Simulation summary

DFT-LDA predicts that KNaZn2P2 [P4mm] has a K0 of 39 GPa.

r2SCAN meta-GGA predicts that tetragonal W3Ti2Ta [P4/mmm, #123] (remark: without LO-TO splitting) has a maximum zone-center phonon frequency (no LO-TO splitting) of 260 cm^-1.

DFT (PBEsol) predicts that tetragonal In6Ir [P4/mmm, #123] (P = 1 GPa) has an average volume per atom of 23.2 Å^3/atom.

DFT (PBEsol) predicts that monoclinic HgTlRbS2 [P2/c, #13] has an E_f of -0.53 eV/atom.